First-principles data

According to r2SCAN shifted to the HSE06 gap, tetragonal BeCdP4Sn2 [I-4, No. 82] has an ordinary index n_o at 589 nm (E ⊥ c) of 3.63 and a refractive index n_c at 589 nm of 3.67.
According to r2SCAN+U shifted to the HSE06 gap, CsUMoO6 [Imma] has a refractive index n along [100] at λ = 589 nm of 2.73, a RI at 589 nm (along b) of 2.38 and a refractive index n_c at 589 nm of 2.84.
According to r2SCAN+U shifted to the HSE06 gap, triclinic Mg3O24P6Ti4 [P-1, No. 2] has a refractive index at 589 nm in a direction 41° from the a axis of 1.73, a refractive index for 589 nm light polarised at an angle of 29° to the b-axis of 1.76 and a refractive index n for 589 nm light polarised at 21° to the c axis of 1.81.
According to r2SCAN shifted to the HSE06 gap + spin-orbit coupling, orthorhombic potassium monouranate [Pbam, No. 55] has a refractive index n along [100] at λ = 589 nm of 1.75, a RI at 589 nm (along b) of 1.85 and a refractive index n_c at 589 nm of 1.95.
At the r2SCAN shifted to the HSE06 gap level, monoclinic O7PbRb2Si2 [C2/c, No. 15] shows a refractive index at 589 nm in a direction 38° from the a axis of 1.78, a RI at 589 nm (along b) of 1.80 and a refractive index n for 589 nm light polarised at 22° to the c axis of 1.80.
At the r2SCAN+rVV10 shifted to the HSE06 gap level, triclinic C13H12O2 [P-1, No. 2] shows a refractive index for 589 nm light polarised at an angle of 33° to the b-axis of 1.56, a refractive index at 589 nm in a direction 55° from the a axis of 1.93 and a refractive index n for 589 nm light polarised at 30° to the c axis of 2.68.
At the r2SCAN+rVV10 shifted to the HSE06 gap level, monoclinic CeRb2S4Y [P2/m, No. 10] shows a refractive index n for 589 nm light polarised normal to (001) of 1.98, a RI at 589 nm (along b) of 2.08 and a refractive index n along [100] at λ = 589 nm of 2.08.
At the r2SCAN+rVV10 shifted to the HSE06 gap level, monoclinic Nd2Rb3SmTe6 [C2/m, No. 12] shows a refractive index n for 589 nm light polarised normal to (001) of 2.60, a RI at 589 nm (along b) of 2.92 and a refractive index n along [100] at λ = 589 nm of 2.92.
At the r2SCAN shifted to the HSE06 gap level, rhombohedral B2BaO6Po [R-3, No. 148] shows an ordinary index n_o at 589 nm (E ⊥ c) of 1.98 and a refractive index n_c at 589 nm of 1.88.
At the r2SCAN+rVV10 shifted to the HSE06 gap level, rhombohedral BaCaTe2 [R3m, No. 160] shows an ordinary index n_o at 589 nm (E ⊥ c) of 2.54 and a refractive index n_c at 589 nm of 2.69.
At the r2SCAN shifted to the HSE06 gap level, Rb2BaP2O7 [R32] shows an ordinary index n_o at 589 nm (E ⊥ c) of 1.56 and a refractive index n_c at 589 nm of 1.54.
According to r2SCAN+rVV10 shifted to the HSE06 gap, triclinic C11H14N2O3 [P1, No. 1] has a refractive index n for 589 nm light polarised at 28° to the c axis of 1.68, a refractive index at 589 nm in a direction 40° from the a axis of 1.94 and a refractive index for 589 nm light polarised at an angle of 38° to the b-axis of 1.97.
According to r2SCAN+rVV10 shifted to the HSE06 gap, orthorhombic BaHfSe3 [Cmcm, No. 63] has a refractive index n along [100] at λ = 589 nm of 3.68, a RI at 589 nm (along b) of 3.05 and a refractive index n_c at 589 nm of 3.34.
According to r2SCAN shifted to the HSE06 gap, monoclinic Cr2MnNa2Se6 [C2/m, No. 12] has a refractive index n_c at 589 nm of 2.91, a n(589 nm) for E ⊥ bc of 3.46 and a RI at 589 nm (along b) of 3.48.
According to r2SCAN shifted to the HSE06 gap, triclinic Bi4Cu3O14V2 [P-1, No. 2] has a refractive index for 589 nm light polarised at an angle of 21° to the b-axis of 2.16, a refractive index n for 589 nm light polarised at 29° to the c axis of 2.24 and a refractive index at 589 nm in a direction 18° from the a axis of 2.32.
According to r2SCAN+rVV10 shifted to the HSE06 gap, triclinic C8H12O2 [P-1, No. 2] has a refractive index for 589 nm light polarised at an angle of 48° to the b-axis of 1.57, a refractive index n for 589 nm light polarised at 34° to the c axis of 1.62 and a refractive index at 589 nm in a direction 20° from the a axis of 1.64.
At the r2SCAN shifted to the HSE06 gap + spin-orbit coupling level, Bi2ZnF8 [C2/m] shows a refractive index n for 589 nm light polarised at 7° to the c axis of 1.68, a RI at 589 nm (along b) of 1.69 and a refractive index n for 589 nm light polarised nearly normal to the b–c plane of 1.71.
At the r2SCAN shifted to the HSE06 gap + spin-orbit coupling level, monoclinic BiCsO4Si [P21/m, No. 11] shows a refractive index n for 589 nm light polarised at 3° to the c axis of 1.82, a RI at 589 nm (along b) of 1.85 and a refractive index n for 589 nm light polarised nearly normal to the b–c plane of 1.91.
According to r2SCAN shifted to the HSE06 gap, orthorhombic CuNaS2SeZr [Cmcm, No. 63] has a refractive index n along [100] at λ = 589 nm of 3.25, a RI at 589 nm (along b) of 2.71 and a refractive index n_c at 589 nm of 3.91.
At the r2SCAN shifted to the HSE06 gap level, alpha-calcium tetrahydroborate [Fddd, No. 70] shows a refractive index n along [100] at λ = 589 nm of 1.62, a RI at 589 nm (along b) of 1.65 and a refractive index n_c at 589 nm of 1.64.
At the r2SCAN+rVV10 shifted to the HSE06 gap level, Pb2HgCrO6 [P-1] shows a refractive index for 589 nm light polarised at an angle of 35° to the b-axis of 2.36, a refractive index n for 589 nm light polarised at 15° to the c axis of 2.38 and a refractive index at 589 nm in a direction 21° from the a axis of 2.58.
At the r2SCAN+U shifted to the HSE06 gap level, monoclinic BaF7MgV [P21/c, No. 14] shows a refractive index at 589 nm in a direction 25° from the a axis of 1.50, a RI at 589 nm (along b) of 1.53 and a refractive index n for 589 nm light polarised at 28° to the c axis of 1.54.
At the r2SCAN shifted to the HSE06 gap level, monoclinic Ba4GaNbO8 [P21/c, No. 14] shows a refractive index n along [100] at λ = 589 nm of 1.98, a RI at 589 nm (along b) of 2.00 and a refractive index n for 589 nm light polarised normal to (001) of 2.01.
At the r2SCAN+rVV10 shifted to the HSE06 gap level, trigonal Br3I4Ta3Te [P3m1, No. 156] shows an ordinary index n_o at 589 nm (E ⊥ c) of 2.82 and a refractive index n_c at 589 nm of 3.08.
According to r2SCAN shifted to the HSE06 gap, Ba2Pd(OH)6 [P21/c] has a refractive index at 589 nm in a direction 10° from the a axis of 1.78, a RI at 589 nm (along b) of 1.81 and a principal refractive index at 589 nm (axis nearly normal to the ab plane) of 1.84.
According to r2SCAN+rVV10 shifted to the HSE06 gap, Ba2SrPbSe4 [P2/m] has a refractive index at 589 nm in a direction 9° from the a axis of 2.65, a principal refractive index at 589 nm (axis nearly normal to the ab plane) of 2.67 and a RI at 589 nm (along b) of 2.70.
According to r2SCAN shifted to the HSE06 gap, Zn7P10 [Fdd2] has a refractive index n along [100] at λ = 589 nm of 3.79, a RI at 589 nm (along b) of 3.98 and a refractive index n_c at 589 nm of 3.85.
According to r2SCAN+rVV10 shifted to the HSE06 gap, C24H10N2Na2O18Zn4 [C2/m] has a refractive index n for 589 nm light polarised nearly normal to the b–c plane of 1.60, a refractive index n for 589 nm light polarised at 6° to the c axis of 1.86 and a RI at 589 nm (along b) of 1.91.
At the r2SCAN shifted to the HSE06 gap level, monoclinic BiO3Sm [C2/m, No. 12] shows a refractive index n for 589 nm light polarised nearly normal to the b–c plane of 2.28, a refractive index n for 589 nm light polarised at 7° to the c axis of 2.34 and a RI at 589 nm (along b) of 2.35.
According to r2SCAN+rVV10 shifted to the HSE06 gap, tetragonal Br4CsGeTl [I4mm, No. 107] has an ordinary index n_o at 589 nm (E ⊥ c) of 2.54 and a refractive index n_c at 589 nm of 2.25.
At the r2SCAN+rVV10 shifted to the HSE06 gap level, rhombohedral BaNa4P2 [R-3m, No. 166] shows an ordinary index n_o at 589 nm (E ⊥ c) of 3.21 and a refractive index n_c at 589 nm of 3.41.
According to r2SCAN shifted to the HSE06 gap, monoclinic Li4O6SbSc [C2, No. 5] has a refractive index n for 589 nm light polarised normal to (001) of 1.82, a RI at 589 nm (along b) of 1.87 and a refractive index n along [100] at λ = 589 nm of 1.87.